First-principles data

a-SiN:H ([H] = 20 at.%, cell composition Si$_{44}$N$_{62}$H$_{26}$), reaction Si-H + H2S → Si-SH + H2 of one molecule with one Si-H bond, at one 1.47 Å bond picked as typical, with the attacked Si bonded to 1 H and 3 N, and the leaving H to 1 Si, with the molecule beside it, before it reacts by r2SCAN+rVV10 (remark: the glass is a bond-switching model) -> QTAIM charge of the attacked Si center 2.97 e, net atomic charge of the leaving H from Bader analysis -0.67 e, net atomic charge of the molecule's S from Bader analysis 0.04 e, AIM charge on the hydrogen atom being transferred -0.02 e
EtCOOH adsorbed on bare α-Al2O3(0001), coverage 0.73 per nm², intact by RPBE-D3//r2SCAN+rVV10 (remark: at best metastable, as a reacted form is lower in r2SCAN+rVV10) -> adsorption energy E$_{ads}$ (negative = exothermic) -1.51 eV
gaseous MoO2(OMe)2, name: dimethoxodioxomolybdenum by ωB97M-V without VV10//ωB97X-D3(BJ) -> total dipole moment 3.24 D
amorphous In-Ga-Zn-O (In:Ga:Zn = 5:1:3), O atom (neighbours Zn at 1.90 Å (which has 5 O), In at 2.02 Å (5 O), In at 2.14 Å (6 O)), defect-free, quenched sample 4, 1 eV broadening, energy scale calibrated to ZnO's measured peak by r2SCAN with a full core hole (remark: such values missed their lab check; a learned potential made the glass) -> X-ray absorption onset E$_{onset}$ at the O K edge (0.25 Mb criterion) 530.99 eV, center of gravity of the O K-edge absorption from 528 to 548 eV 538.69 eV, O K-edge NEXAFS peak position (1st of 4) 532.3 eV, E$_{peak}$ (O K-edge XAS, 2nd of 4 peaks) 534.3 eV, energy of the 3rd of 4 peaks in the O K-edge XAS spectrum 537.0 eV, E$_{peak}$ (O K-edge XAS, peak 4 of 4) 545.1 eV